Relaxed structures from a DFT study of these cases:
- C on O's site with added H near the interface of amorphous HfO2 on amorphous InGaZnO4
- C on O's site near the interface of amorphous HfO2 on amorphous InGaZnO4

They can include metastable forms and reference structures, such as a clean host or a free molecule. Learned potentials proposed many of the starting structures, and made any amorphous part.

A periodic cell (CGa20HHf40In20O159Zn20, charge +4, net moment 1 μB), relaxed in r2SCAN:
261
Lattice="11 0 0 0 11 0 0 0 26.3517" pbc="T T T"
O 7.812 1.012 0.06
O 6.026 8.315 0.206
O 4.201 5.681 0.416
O 10.24 7.41 0.352
O 5.212 10.987 0.368
O 0.851 5.982 0.621
O 3.369 8.221 0.746
In 9.63 2.278 0.918
C 10.685 6.341 0.937
Zn 5.097 1.913 0.995
Ga 1.337 4.154 1.022
H 7.125 3.061 1.264
O 0.771 9.837 1.634
O 7.668 9.763 1.623
O 0.75 2.441 1.742
O 7.483 5.532 1.658
Zn 6.947 7.502 1.834
In 9.698 9.26 1.779
In 1.916 0.732 1.912
In 4.768 9.566 1.865
O 6.628 2.732 2.031
Zn 7.361 0.66 2.123
In 3.502 6.495 2.194
O 3.694 1.911 2.329
Ga 9.389 5.694 2.405
O 9.571 3.801 2.582
O 8.738 7.536 2.612
O 9.148 1.132 2.781
O 1.95 4.629 2.774
O 5.198 7.772 2.87
O 3.047 10.235 2.978
Zn 6.471 4.573 3.064
O 1.768 7.356 3.063
O 5.847 10.982 3.203
Zn 3.659 3.555 3.318
O 4.673 5.18 3.459
Ga 1.43 9.129 3.478
In 0.437 3.045 3.748
Zn 8.467 2.745 3.926
O 10.417 9.323 3.857
Zn 4.088 0.719 3.964
O 1.122 0.972 4.115
O 10.374 6.017 4.08
Ga 1.206 5.892 4.207
In 10.024 0.281 4.629
O 7.434 6.005 4.594
In 8.986 7.631 4.709
O 6.861 3.339 4.813
In 5.568 7.095 4.812
Ga 6.595 10.369 4.797
O 3.847 2.619 5.135
O 7.061 8.654 5.054
O 9.998 2.523 5.194
O 2.72 6.323 5.3
O 1.858 9.262 5.326
O 7.982 0.463 5.385
O 1.208 4.142 5.359
O 5.069 0.09 5.69
Zn 5.569 2.168 5.881
Ga 7.068 4.801 5.946
In 1.767 0.397 6.109
In 3.296 4.444 6.102
Ga 2.651 7.885 6.279
O 5.338 5.48 6.351
O 4.505 8.222 6.534
O 10.788 10.754 6.539
O 9.656 7.632 6.682
Ga 10.787 3.292 6.756
Zn 0.092 8.871 7.073
Ga 8.015 1.024 7.158
Ga 4.63 10.021 7.174
O 8.134 4.919 7.418
O 1.02 1.98 7.499
O 6.569 2.148 7.513
O 10.848 4.877 7.724
O 1.618 7.63 7.747
O 2.921 10.506 7.659
O 9.329 2.302 7.758
Ga 9.492 6.172 7.761
Zn 5.397 6.862 7.79
O 2.921 4.45 8.118
O 5.877 10.385 8.4
O 8.603 10.769 8.354
Zn 1.444 5.797 8.468
In 10.524 0.699 8.648
O 7.141 7.247 8.59
Zn 2.175 2.71 8.846
In 7.838 3.416 8.914
O 0.39 9.706 8.935
In 7.513 9.198 9.106
Zn 5.615 1.197 9.225
Ga 2.25 9.843 9.329
O 4.114 2.498 9.351
O 4.491 6.285 9.39
O 10.135 6.816 9.476
Ga 4.342 4.376 9.607
O 3.703 8.838 9.89
O 6.226 4.446 10.071
O 7.198 1.86 10.22
Ga 10.75 8.493 10.201
O 2.058 5.765 10.343
O 2.079 0.282 10.407
In 6.397 6.619 10.534
O 8.916 4.012 10.621
Ga 3.179 7.186 10.627
O 10.074 1.211 10.657
O 1.549 2.814 10.707
O 9.119 9.23 10.703
Ga 9.629 5.691 10.871
O 6.437 8.806 10.933
O 5.077 0.516 11.052
O 1.381 8.262 11.071
Ga 4.844 9.74 11.122
In 8.246 0.462 11.328
In 3.394 1.709 11.295
Zn 0.622 0.487 11.627
O 3.777 4.04 11.568
Ga 1.753 4.412 11.565
Zn 6.876 3.295 11.671
O 8.195 6.502 11.662
O 4.638 6.795 11.936
O 10.945 5.003 11.957
In 9.851 3.062 12.299
In 8.662 8.506 12.688
O 0.048 9.914 12.664
Ga 4.566 5.167 12.769
O 4.195 9.337 12.779
O 7.985 2.111 12.883
Ga 1.042 8.37 12.965
O 0.001 1.63 13.24
O 6.275 4.494 13.172
O 8.048 10.519 13.158
O 2.909 1.094 13.263
O 10.43 7.379 13.298
O 1.998 6.731 13.377
Zn 5.544 8.15 13.392
O 1.606 4 13.453
Zn 7.849 5.785 13.635
O 7.25 7.6 13.861
O 9.423 4.542 14.007
Hf 0.271 5.645 14.049
Zn 3.366 10.363 14.119
Zn 10.421 10.85 14.128
Hf 1.667 2.218 14.348
O 4.233 5.433 14.583
Hf 7.602 1.006 14.669
O 1.907 8.899 14.683
O 5.854 2.307 15.08
Hf 3.025 7.101 15.139
O 4.758 8.135 15.236
Hf 5.705 4.267 15.33
O 0.862 0.379 15.553
O 9.153 10.995 15.552
O 6.177 10.888 15.665
O 8.665 2.437 15.79
O 3.114 2.678 15.787
O 0.387 2.902 15.831
O 7.338 5.304 15.794
O 1.716 5.61 15.783
O 10.279 6.058 15.867
O 3.525 10.681 16.055
Hf 9.196 4.371 16.181
Hf 4.644 1.288 16.441
Hf 5.842 9.103 16.603
Hf 1.433 9.739 16.633
Hf 10.275 1.33 16.682
O 7.632 8.398 16.661
O 2.509 7.832 17.038
O 10.91 8.325 17.051
Hf 1.864 3.4 17.348
O 5.419 4.295 17.305
Hf 0.676 6.445 17.348
O 10.889 4.297 17.641
O 5.206 7.401 17.828
Hf 9.098 8.96 17.878
O 10.516 10.657 17.875
O 5.919 1.444 18
Hf 6.734 6.042 18.037
O 8.335 4.647 18.061
O 3.548 2.302 18.229
O 1.134 1.847 18.343
O 2.313 10.194 18.343
O 9.463 2.054 18.423
O 2.153 5.167 18.487
O 5.195 9.885 18.491
O 8.025 10.523 18.6
O 8.149 7.329 18.931
Hf 3.687 8.44 18.902
Hf 5.308 3.172 19.062
O 10.612 6.134 19.212
Hf 9.808 3.914 19.334
Hf 2.61 0.875 19.532
O 1.78 7.727 19.521
Hf 6.346 0.187 19.697
Hf 9.648 0.461 19.685
O 5.921 5.249 19.655
O 10.034 8.962 19.93
O 6.946 2.484 20.101
O 4.627 1.247 20.323
Hf 1.373 5.745 20.267
O 3.064 9.904 20.537
O 0.503 0.206 20.616
O 0.531 3.964 20.611
Hf 9.273 7.073 20.586
O 4.333 7.54 20.624
O 4.19 3.782 20.68
Hf 1.01 9.096 20.765
O 9.611 2.302 20.925
O 8.839 5.005 20.86
O 8.143 0.064 21.022
O 2.33 1.97 21.277
Hf 4.663 5.591 21.424
O 5.97 9.872 21.448
O 0.201 7.146 21.549
Hf 7.631 3.496 21.669
Hf 0.451 2.249 21.829
O 2.568 5.895 21.873
O 7.922 7.766 21.952
Hf 4.181 2.287 22.22
O 6.547 5.196 22.226
Hf 4.141 9.237 22.186
O 2.097 8.694 22.471
Hf 7.698 9.951 22.604
O 4.068 0.184 22.81
O 6.244 2.362 22.814
O 4.219 4.265 23.119
O 9.709 9.257 23.093
O 5.074 7.537 23.219
Hf 1.568 6.956 23.301
O 0.745 0.889 23.431
O 8.644 3.27 23.405
Hf 6.907 6.752 23.429
O 0.453 3.422 23.52
O 8.636 0.512 23.772
O 10.857 6.236 24.119
O 3.291 2.126 24.184
O 6.271 0.027 24.369
O 7.553 8.588 24.373
Hf 10.393 10.758 24.372
Hf 9.887 4.429 24.516
Hf 7.342 2.017 24.606
O 2.923 6.343 24.601
O 8.472 6.081 24.677
Hf 9.641 7.89 24.687
O 0.579 8.852 24.702
O 3.756 9.294 24.677
Hf 4.195 0.266 24.82
Hf 1.329 2.194 25.028
O 5.822 5.746 24.963
Hf 4.169 4.266 25.107
Hf 4.457 7.372 25.466
O 5.541 2.784 25.6
O 10.769 1.091 25.86
O 8.366 3.519 25.859
O 9.315 9.611 25.888
O 10.973 3.686 26.023
Hf 7.197 9.986 25.969
O 2.409 0.435 26.072
O 2.546 3.541 26.14
Zn 7.225 5.12 26.174
In 1.87 9.306 26.21

A periodic cell (CGa20HHf40In20O159Zn20, charge +3), relaxed in r2SCAN:
261
Lattice="11 0 0 0 11 0 0 0 26.3517" pbc="T T T"
O 7.821 0.944 0.039
O 6.047 8.3 0.141
C 10.352 6.989 0.333
O 5.241 10.975 0.418
O 4.343 5.607 0.477
H 10.004 5.996 0.703
O 3.383 8.084 0.79
In 9.498 2.328 0.886
Ga 1.263 4.131 0.865
Zn 5.245 1.942 0.997
O 0.279 7.488 1.034
O 7.625 9.678 1.617
Zn 7.047 7.541 1.69
O 0.789 10.072 1.65
In 1.879 0.913 1.801
O 7.08 5.413 1.829
In 4.808 9.447 1.796
In 9.712 9.705 1.786
Zn 7.286 0.561 2.048
O 0.764 2.708 2.011
O 1.706 5.33 2.128
O 3.681 2.004 2.202
O 6.658 2.388 2.326
In 3.643 6.417 2.304
O 8.854 7.405 2.437
O 9.293 0.87 2.567
O 9.242 3.741 2.699
Ga 0.675 6.734 2.764
O 5.367 7.665 2.82
O 3.183 10.346 2.774
Zn 6.049 4.098 2.917
Ga 8.659 5.534 2.858
O 1.976 7.822 3.215
O 5.867 10.761 3.353
Zn 3.134 3.208 3.528
O 4.401 4.747 3.571
Ga 1.583 9.605 3.576
Zn 4.238 0.715 3.707
In 0.167 3.815 3.776
O 10.455 5.888 3.802
Zn 8.138 2.447 3.85
O 10.4 9.354 3.852
O 1.237 0.578 4.001
O 7.796 5.987 4.545
In 10.212 0.438 4.584
In 9.183 7.769 4.615
O 1.95 3.971 4.796
In 5.78 7.296 4.822
Ga 6.85 10.418 4.842
O 3.666 6.871 4.933
O 6.744 3.334 4.967
O 7.326 8.695 5.036
O 8.168 0.733 5.182
O 3.726 1.769 5.242
O 10.23 2.628 5.183
O 2.102 9.488 5.43
In 3.62 4.94 5.671
Ga 7.269 4.817 5.908
Zn 5.409 2.184 6.031
In 2.017 0.636 6.078
Ga 3.01 8.066 6.137
O 5.934 0.15 6.271
O 5.689 5.709 6.291
O 9.945 7.585 6.53
O 10.976 10.774 6.467
O 4.794 8.499 6.686
Ga 10.675 3.094 6.933
Zn 0.431 8.84 6.853
Ga 7.755 1.041 7.076
O 0.086 4.807 7.438
O 8.345 4.928 7.39
O 1.852 7.449 7.397
Ga 4.895 10.179 7.464
O 1.03 1.949 7.592
O 6.478 2.319 7.641
O 3.296 4.539 7.643
Ga 9.771 6.133 7.613
O 9.214 2.211 7.74
O 3.157 10.757 7.688
Zn 5.582 7.013 7.777
O 8.472 10.619 7.997
Zn 1.733 5.646 8.179
In 10.404 0.43 8.431
O 7.239 7.307 8.692
O 0.613 9.573 8.826
In 7.819 3.497 8.93
O 5.785 10.464 9.009
Zn 2.028 2.305 9.179
Ga 4.22 4.559 9.332
O 4.539 6.469 9.286
O 10.293 6.705 9.343
In 7.586 9.241 9.254
Ga 2.398 10.038 9.26
Zn 5.506 1.425 9.451
O 3.949 2.696 9.557
O 6.12 4.502 10.037
O 3.674 8.935 9.971
O 2.417 5.439 10.142
Ga 10.914 8.379 10.087
O 7.197 1.973 10.25
O 2.156 0.499 10.287
O 10.11 0.957 10.394
O 9.015 4.005 10.604
In 6.366 6.632 10.571
Ga 3.179 7.185 10.567
O 9.288 9.081 10.597
Ga 9.644 5.726 10.794
O 1.361 2.791 10.958
O 1.417 7.953 11.077
O 6.503 8.817 11.083
Ga 4.929 9.87 11.106
O 5.071 0.692 11.306
In 8.334 0.683 11.364
Zn 0.649 0.619 11.567
In 3.399 1.858 11.587
O 8.206 6.48 11.634
Zn 6.806 3.383 11.699
Ga 1.718 4.44 11.67
O -0.001 5.232 11.928
O 4.576 6.774 11.899
O 3.522 3.942 12.136
In 9.877 3.264 12.465
In 8.601 8.48 12.558
O 0.272 9.963 12.575
O 4.213 9.414 12.759
O 7.94 2.199 12.885
Ga 4.501 5.239 12.887
Ga 1.06 8.341 12.968
O 8.118 10.538 13.038
O 10.765 1.565 13.195
O 6.239 4.571 13.167
O 2.639 1.02 13.328
O 2.014 6.688 13.434
O 10.396 7.498 13.379
Zn 5.516 8.245 13.437
O 1.169 3.924 13.599
Zn 7.794 5.846 13.76
O 7.228 7.667 13.856
O 9.379 4.619 14.028
Zn 10.253 10.731 13.963
Hf 0.221 5.74 14.142
Zn 3.28 10.321 14.13
Hf 1.412 2.119 14.457
Hf 7.443 0.996 14.621
O 4.269 5.497 14.718
O 1.86 8.855 14.73
O 5.67 2.263 15.02
Hf 3.007 7.116 15.239
O 4.726 8.202 15.283
Hf 5.711 4.241 15.367
O 8.972 10.906 15.428
O 0.662 0.323 15.545
O 6.095 10.833 15.675
O 8.43 2.381 15.759
O 2.865 2.608 15.831
O 7.348 5.264 15.784
O 1.647 5.66 15.827
O 0.091 2.803 15.95
O 10.203 6.029 15.946
O 3.358 10.72 16.044
Hf 9.211 4.273 16.232
Hf 4.518 1.27 16.456
Hf 10.008 1.165 16.622
Hf 5.873 9.044 16.691
Hf 1.341 9.73 16.68
O 7.572 8.101 16.9
O 2.451 7.845 17.108
O 10.841 8.274 17.156
O 5.358 4.208 17.287
Hf 0.622 6.414 17.445
Hf 1.758 3.335 17.462
O 10.884 4.338 17.686
O 5.133 7.368 17.855
O 10.462 10.605 17.887
O 5.844 1.413 17.984
O 8.322 4.611 18.037
Hf 6.798 6.105 18.085
Hf 9.069 8.778 18.129
O 3.477 2.247 18.23
O 2.261 10.221 18.346
O 9.373 2.023 18.368
O 2.125 5.122 18.546
O 5.141 9.867 18.484
O 1.051 1.931 18.638
O 7.99 10.426 18.595
Hf 3.627 8.436 18.927
Hf 5.245 3.152 19.057
O 8.121 7.2 19.168
O 10.58 6.108 19.348
Hf 9.803 3.872 19.36
Hf 2.566 0.834 19.616
O 5.872 5.219 19.637
O 1.73 7.711 19.591
Hf 6.321 0.204 19.701
Hf 9.65 0.452 19.682
O 6.871 2.412 20.09
O 10.007 8.859 20.055
O 4.556 1.216 20.334
Hf 1.37 5.726 20.342
O 4.316 7.534 20.642
O 3.001 9.86 20.565
O 0.462 0.138 20.666
O 4.165 3.754 20.699
O 0.477 3.979 20.717
O 8.716 4.872 20.745
O 9.603 2.255 20.876
Hf 9.234 6.926 20.941
Hf 0.958 9.048 20.899
O 8.133 0.07 20.991
O 2.282 1.943 21.354
Hf 4.684 5.576 21.428
O 5.903 9.966 21.404
Hf 7.548 3.461 21.654
O 0.257 7.085 21.696
O 7.658 7.945 21.806
Hf 0.395 2.238 21.854
O 2.597 5.865 21.93
Hf 4.15 2.243 22.241
O 6.522 5.165 22.228
Hf 4.162 9.171 22.181
Hf 7.674 9.867 22.515
O 2.135 8.65 22.565
O 6.2 2.288 22.816
O 4.011 0.109 22.854
O 9.056 6.228 22.973
O 9.78 9.259 23.032
O 4.222 4.21 23.123
O 5.123 7.551 23.256
O 0.693 0.846 23.444
O 8.585 3.228 23.364
Hf 1.623 6.903 23.387
Hf 7.061 6.675 23.486
O 0.36 3.402 23.552
O 8.604 0.422 23.838
O 3.271 2.078 24.186
O 7.612 8.566 24.325
Hf 10.373 10.677 24.408
O 6.216 10.985 24.385
Hf 9.701 4.553 24.47
O 0.069 6.172 24.483
Hf 7.324 1.962 24.577
Hf 9.677 7.745 24.63
O 2.98 6.212 24.67
O 0.574 8.813 24.795
O 3.719 9.24 24.812
Hf 4.161 0.214 24.85
Hf 1.284 2.177 24.945
O 5.827 5.687 24.912
Hf 4.167 4.247 25.097
O 8.386 6.102 25.219
Hf 4.5 7.314 25.45
O 5.552 2.771 25.607
O 8.31 3.467 25.804
O 10.769 1.153 25.904
O 9.336 9.537 25.939
Hf 7.227 9.954 25.886
O 2.378 0.431 26.064
O 2.488 3.512 26.061
O 10.829 3.85 26.107
Zn 7.08 4.973 26.304
In 1.879 9.265 26.323

A periodic cell (CGa20HHf40In20O159Zn20, charge +3), relaxed in r2SCAN:
261
Lattice="11 0 0 0 11 0 0 0 26.3517" pbc="T T T"
O 7.876 0.93 0.006
O 6.101 8.285 0.142
H 9.871 6.078 0.29
O 4.445 5.601 0.419
O 5.314 10.955 0.407
C 10.915 6.119 0.638
O 3.458 8.13 0.736
Ga 1.062 4.43 0.752
In 9.444 2.303 0.87
Zn 5.285 1.919 1.015
O 0.258 7.223 1.143
O 7.727 9.678 1.622
O 0.816 10.01 1.601
Zn 7.062 7.56 1.725
In 9.809 9.314 1.74
In 1.826 0.976 1.795
O 7.105 5.454 1.841
In 4.818 9.511 1.829
O 0.801 2.853 1.921
Zn 7.374 0.527 2.098
O 3.68 2.074 2.153
O 6.735 2.389 2.232
O 2.02 5.263 2.232
In 3.803 6.465 2.22
O 8.875 7.392 2.47
O 9.285 3.791 2.649
O 9.269 1.028 2.668
O 3.188 10.445 2.732
Zn 6.134 4.041 2.922
Ga 8.7 5.536 2.861
O 5.398 7.737 2.85
Zn 3.018 3.606 3.037
Ga 0.954 6.601 2.986
O 2.124 7.878 3.154
O 5.861 10.825 3.358
O 4.538 4.802 3.546
Ga 1.632 9.63 3.54
Zn 4.21 0.87 3.683
In 0.166 3.723 3.78
O 10.564 5.861 3.844
O 10.438 9.296 3.842
Zn 8.236 2.416 3.858
O 1.213 0.576 3.959
In 10.206 0.362 4.571
O 7.867 5.938 4.558
O 2.009 3.882 4.685
In 9.198 7.741 4.651
In 5.753 7.23 4.845
Ga 6.83 10.372 4.837
O 6.81 3.258 4.955
O 3.642 6.769 4.981
O 7.308 8.64 4.999
O 8.191 0.623 5.223
O 10.196 2.594 5.195
O 3.754 1.689 5.35
O 2.152 9.473 5.391
In 3.659 4.777 5.614
Ga 7.314 4.754 5.896
In 2.043 0.602 6.074
Zn 5.438 2.113 6.058
Ga 3.007 8.022 6.128
O 5.967 0.073 6.31
O 5.724 5.628 6.279
O 0.006 10.732 6.461
O 9.945 7.56 6.562
O 4.799 8.434 6.686
Ga 10.667 3.055 6.942
Zn 0.436 8.816 6.876
Ga 7.768 0.958 7.087
O 0.106 4.771 7.424
O 8.369 4.873 7.395
O 1.843 7.442 7.404
Ga 4.894 10.114 7.475
O 1.031 1.912 7.592
O 3.319 4.503 7.617
Ga 9.785 6.087 7.62
O 6.504 2.256 7.654
O 3.155 10.682 7.699
O 9.223 2.157 7.754
Zn 5.588 6.933 7.766
O 8.499 10.565 8.038
Zn 1.765 5.615 8.134
In 10.425 0.396 8.44
O 7.236 7.255 8.697
O 0.609 9.541 8.848
In 7.829 3.444 8.933
O 5.785 10.404 9.025
Zn 2.039 2.257 9.174
Ga 4.225 4.51 9.315
O 4.542 6.418 9.283
In 7.59 9.185 9.266
Ga 2.402 9.987 9.273
Zn 5.516 1.371 9.45
O 10.289 6.668 9.35
O 3.957 2.649 9.551
O 6.126 4.455 10.034
O 3.678 8.885 9.984
O 2.413 5.396 10.125
Ga 10.912 8.337 10.097
O 2.167 0.456 10.294
O 7.199 1.929 10.263
O 10.114 0.926 10.407
O 9.025 3.965 10.602
In 6.362 6.583 10.572
Ga 3.177 7.136 10.561
O 9.291 9.039 10.617
Ga 9.644 5.688 10.796
O 1.366 2.744 10.956
O 1.419 7.915 11.082
O 6.511 8.77 11.099
Ga 4.935 9.826 11.109
O 5.078 0.648 11.31
In 8.338 0.638 11.369
Zn 0.657 0.592 11.569
In 3.409 1.817 11.584
O 8.203 6.433 11.641
Zn 6.793 3.336 11.699
Ga 1.72 4.397 11.651
O 0.006 5.197 11.926
O 4.573 6.737 11.896
O 3.526 3.906 12.123
In 9.873 3.227 12.46
In 8.595 8.443 12.565
O 0.295 9.947 12.593
O 4.218 9.381 12.77
O 7.94 2.164 12.891
Ga 4.491 5.206 12.884
Ga 1.067 8.319 12.971
O 8.138 10.507 13.057
O 10.773 1.542 13.207
O 6.232 4.535 13.163
O 2.661 0.998 13.343
O 2.02 6.675 13.448
O 10.402 7.47 13.369
Zn 5.518 8.211 13.447
O 1.19 3.903 13.593
Zn 7.797 5.807 13.734
O 7.226 7.626 13.861
O 9.386 4.589 14.023
Zn 10.254 10.706 13.969
Hf 0.232 5.712 14.131
Zn 3.285 10.294 14.138
Hf 1.42 2.1 14.451
Hf 7.455 0.979 14.632
O 4.269 5.481 14.714
O 1.865 8.837 14.749
O 5.679 2.252 15.029
Hf 3.007 7.099 15.254
O 4.727 8.182 15.298
Hf 5.715 4.23 15.358
O 8.985 10.896 15.446
O 0.676 0.311 15.562
O 6.097 10.825 15.685
O 8.443 2.371 15.762
O 2.873 2.597 15.828
O 7.352 5.253 15.771
O 1.653 5.631 15.834
O 0.105 2.801 15.946
O 10.207 6.021 15.929
O 3.373 10.695 16.062
Hf 9.209 4.268 16.222
Hf 4.514 1.265 16.455
Hf 10.026 1.163 16.63
Hf 5.85 9.049 16.707
Hf 1.351 9.717 16.692
O 7.553 8.108 16.901
O 2.441 7.829 17.127
O 10.832 8.275 17.151
O 5.36 4.228 17.283
Hf 1.756 3.34 17.447
Hf 0.611 6.411 17.432
O 10.877 4.338 17.681
O 5.12 7.38 17.883
O 10.453 10.602 17.903
O 5.835 1.421 17.985
O 8.317 4.619 18.028
Hf 6.791 6.111 18.067
Hf 9.06 8.79 18.12
O 3.471 2.259 18.227
O 9.37 2.024 18.368
O 2.264 10.21 18.371
O 2.118 5.131 18.542
O 5.131 9.88 18.513
O 1.048 1.918 18.609
O 7.976 10.429 18.607
Hf 5.232 3.169 19.046
Hf 3.627 8.445 18.967
O 8.12 7.203 19.153
Hf 9.792 3.876 19.349
O 10.583 6.127 19.34
Hf 2.554 0.845 19.616
O 5.87 5.233 19.628
O 1.732 7.729 19.631
Hf 6.302 0.222 19.705
Hf 9.633 0.457 19.686
O 6.86 2.434 20.077
O 10.004 8.856 20.056
O 4.543 1.246 20.336
Hf 1.365 5.729 20.333
O 2.977 9.893 20.623
O 0.44 0.143 20.678
O 4.139 3.791 20.677
O 0.471 3.98 20.682
O 8.719 4.886 20.741
O 4.311 7.561 20.679
O 9.583 2.27 20.871
Hf 9.226 6.942 20.916
Hf 0.945 9.058 20.925
O 8.11 0.087 20.995
O 2.262 1.961 21.344
Hf 4.688 5.606 21.409
O 5.867 10.002 21.438
Hf 7.541 3.474 21.636
O 0.242 7.076 21.722
O 7.657 7.973 21.783
Hf 0.376 2.264 21.851
O 2.588 5.862 21.929
Hf 4.118 2.307 22.226
O 6.533 5.197 22.2
Hf 4.127 9.25 22.268
Hf 7.626 9.891 22.518
O 2.123 8.636 22.603
O 6.186 2.313 22.8
O 4.001 0.213 22.888
O 9.064 6.253 22.968
O 9.803 9.226 23.028
O 4.237 4.261 23.106
O 8.587 3.213 23.341
O 5.145 7.607 23.271
Hf 1.625 6.875 23.39
O 0.653 0.89 23.461
O 0.359 3.467 23.497
Hf 7.064 6.702 23.467
O 8.639 0.416 23.834
O 3.206 2.2 24.18
O 7.613 8.592 24.286
Hf 10.395 10.704 24.443
O 6.26 10.978 24.352
Hf 9.656 4.537 24.457
Hf 9.706 7.793 24.505
Hf 7.311 1.958 24.555
O 0.065 6.188 24.601
O 3.008 6.26 24.668
O 0.592 8.803 24.832
O 3.784 9.341 24.766
Hf 4.223 0.385 24.87
O 5.857 5.689 24.852
Hf 1.223 2.247 24.98
Hf 4.124 4.245 25.079
O 8.441 6.196 25.253
Hf 4.556 7.358 25.401
O 5.427 2.586 25.526
O 8.192 3.519 25.773
O 10.734 3.584 25.945
O 9.346 9.353 25.927
Hf 7.248 9.941 25.894
O 10.806 1.027 25.964
O 2.349 3.728 25.996
O 2.437 0.518 26.071
Zn 7.06 5.076 26.31
In 1.992 9.36 26.258
